Computed values

compound; symmetry; case; method; remark; result
amorphous InGaZnO4 of low density (5.53 g/cm³); -; "O vacancy (charge +1; the missing O was bonded to 3 In and 1 Zn; nearest metals In at 1.9 Å, Zn at 2.2 Å, In at 2.5 Å, In at 2.8 Å and In at 2.9 Å)"; HSE06; "not checked against measurements; a learned potential made the glass"; energy relative to the mean of the two neighbouring charge states (positive if this form is never stable) 0.57 eV
reaction H2O + B(OH)2(OB(OH)2) → 2 B(OH)3 in aqueous solution; -; purely implicit solvation in pure water, undissociated molecules at 1 M; r²SCAN-D4/SMD//B3LYP-D4; checked against only a few measurements; Gibbs energy of reaction at 25 °C -19.2 kJ/mol
GaF3(01-12) with one added GaF3 unit; -; reaction Ga* + F* + Sn(acac)2(g) → Ga(acac)* + SnF(acac)(g) at the added Ga atom (originally bonded to 6 F), 2.01 nm² cell; HSE06-D3(BJ)//r²SCAN+rVV10; not checked against measurements; reaction energy of the ligand's uptake -0.98 eV
OH-covered 4H-SiC(0001) (one OH on each outermost Si); -; etch step (*C)3Si(OH) + HF(g) → (*C)3SiF + H2O(g) (HF replacing OH), 0.98 nm² surface cell; transition-state theory on r²SCAN+rVV10; "this method missed its lab check on barriers; on the hexagonally stacked one of this polytype's two terraces"; "log10 of the rate of crossing the barrier in s⁻¹ (from the gas at 1 Torr, per free site, 25 °C) -16.2; log10 of the rate of crossing the barrier in s⁻¹ (from the gas at 1 Torr, per free site, 250 °C) -8.4; log10 of the rate of crossing the barrier in s⁻¹ (from the gas at 1 Torr, per free site, 600 °C) -4.3; log10 of the rate constant of crossing the barrier in s⁻¹ (from the adsorbed state, 25 °C) -14.3; log10 of the rate constant of crossing the barrier in s⁻¹ (from the adsorbed state, 250 °C) -3.0; log10 of the rate constant of crossing the barrier in s⁻¹ (from the adsorbed state, 600 °C) 3.0"
the gas-phase reaction Hf(NMe2)3(dmae) → Hf(NMe2)3 + dmae; -; dmae: 2-dimethylaminoethoxo; a collision-limit estimate on CCSD(T)//PBE0-D3(BJ); not checked against measurements; "log10 of an upper bound on the high-pressure rate constant in s⁻¹ (200 °C) -40.2; log10 of an upper bound on the high-pressure rate constant in s⁻¹ (300 °C) -29.5; log10 of an upper bound on the high-pressure rate constant in s⁻¹ (400 °C) -21.9"
an isolated pair of neutral As and Xe atoms; -; lowest electronic state found, relative to the separate atoms; scalar-relativistic ωB97M-V; not checked against measurements; "interaction energy (0.7 Å apart) 875.2 eV; interaction energy (0.8 Å apart) 534.3 eV; interaction energy (0.9 Å apart) 332.7 eV; interaction energy (1 Å apart) 215.2 eV; interaction energy (1.1 Å apart) 144.3 eV; interaction energy (1.2 Å apart) 99.00 eV"
Li4RhH5; No. 139; after r2SCAN structural relaxation; HSE06 + Boltzmann transport with a constant mean free path; the same calculation in r2SCAN missed its lab check; "ordinary weak-field Hall coefficient at 295 K (negative if electron-like) (field along a) 0.209 ×10⁻¹⁰ m³/C; ordinary weak-field Hall coefficient at 295 K (negative if electron-like) (field along c) -6.87 ×10⁻¹⁰ m³/C; ordinary weak-field Hall coefficient at 295 K (negative if electron-like) (averaged over directions) -2.15 ×10⁻¹⁰ m³/C"
Si2ON2 (disilicon dinitride oxide); No. 36; Au at an interstitial site (Au_i); DD-RSH-CAM; -; "distance from the Au atom to its nearest neighbour, N (charge +3) 2.24 Å; distance from the Au atom to its nearest neighbour, N (charge +2) 2.25 Å; distance from the Au atom to its nearest neighbour, O (charge +1) 2.36 Å; distance from the Au atom to its nearest neighbour, O (charge 0) 2.55 Å; distance from the Au atom to its nearest neighbour, Si (charge -1) 2.44 Å"
gas-phase reaction Ru(C6H6) + Si(OH)(NH2)3 → RuH(OSi(NH2)3)(C6H6); -; "second reactant: a molecular model of a silanol on nitride; surface modeled: silicon nitride"; ωB97X-D3(BJ); -; "H-O distance (reacting bond in the second reactant) 0.96 Å; H-O Mayer bond order (reacting bond in the second reactant) 0.94"
hydrogen-covered Si(001)-(2×1) surface, apart from the reaction site, with one arsenic atom in the nearest equivalent top-layer site that has no bond to the reaction site; -; reaction Si2H6(g) → SiH3* + SiH3* (dissociative adsorption) at the two atoms of one dimer (bare Si and bare Si), no hydrogen adsorbed on arsenic, 2.36 nm^2 supercell; r²SCAN+rVV10; this method missed its lab check on barriers; "activation barrier (from the adsorbed state) 0.53 eV; transition-state energy (relative to the separated reactants) 0.05 eV; reverse barrier 2.75 eV; overall barrier (largest rise from any state to a later one) 0.53 eV"
aqueous oxidation of the Si-H bond of Si(OSiH3)3-H (a cluster model of silicon's native oxide) by peracetic acid with HF; -; 3 additional explicit water molecules, 1 M preassociated etchant, stepwise oxidation; r²SCAN-D4/SMD//B3LYP-D4; "this method missed its lab check; the change with temperature is unreliable"; log10 of the Eyring rate per bond in s⁻¹ (80 °C, 1 mol/L of preassociated etchant) 1.4
(2×1)-reconstructed Si(100) surface with one Cl per dimer atom, of which 5.1 per nm² are then replaced with F; -; recoil ejection of F from the surface, 6.879 eV primary knock-on atom F, 0.42 Å deeper than the outermost atom, 1 F–Si bond to the slab, directed along the normal toward vacuum, 1.18 nm² cell, 0 K, one simulation; r²SCAN molecular dynamics; -; "kinetic energy of the F along the normal (at 6.75 fs) 5.19 eV; kinetic energy of the F along the normal (at 14.92 fs) 3.23 eV; kinetic energy of the F along the normal (at 25.41 fs) 1.86 eV; kinetic energy of the F along the normal (at 36.51 fs) 1.20 eV; kinetic energy of the F along the normal (at 52.93 fs) 0.80 eV"